HSE06 hybrid DFT run on cubic Sc2O3 (Ia-3), Al on Sc's site next to Mg on Sc's site (remark: the host may rearrange around Al_Sc–Mg_Sc(+1)) finished: magnetic moment (q = +1) = 2 μB
HSE06 hybrid DFT run on aluminum arsenide, Be substitutional on Al (Be_Al) finished: magnetic moment (q = -1) = 0 μB
HSE06 hybrid DFT run on diamond cubic Si (Fd-3m), Zn on Si's site next to interstitial C (remark: Zn_Si–C_i(+1) can rearrange into a lower defect; Zn_Si–C_i(+1) has rearranged away from the named sites; the host may rearrange around Zn_Si–C_i(+1); Zn_Si–C_i can rearrange into a lower defect) finished: magnetic moment (q = +1) = 1 μB
HSE06 hybrid DFT run on c-indium oxide, W substitutional on In (W_In) finished: magnetic moment (q = +3) = 0 μB
HSE06 hybrid DFT run on zinc oxide, Zn–Cu defect pair (Zn_i–Cu_Zn) (remark: Cu_Zn–Zn_i(+2) has rearranged away from the named sites) finished: magnetic moment (q = +2) = 1 μB
HSE06 hybrid DFT run on HfO2 (Pca21), Sr on Hf's site next to Y on Hf's site (remark: the host may rearrange around Sr_Hf–Y_Hf(+2); another spin is within 0.1 eV) finished: magnetic moment (q = +2) = 3 μB
HSE06 hybrid DFT run on beta-silicon nitride (P63/m), O–vacancy defect pair (O_i–V_Si) (remark: v_Si–O_i(+2) can rearrange into a lower defect; v_Si–O_i can rearrange into a lower defect) finished: magnetic moment (q = +2) = 0 μB
HSE06 hybrid DFT run on diamond (carbon), native C interstitial (C_i) finished: magnetic moment (q = +1) = 1 μB, magnetic moment (q = -1) = 1 μB, magnetic moment (q = -2) = 0 μB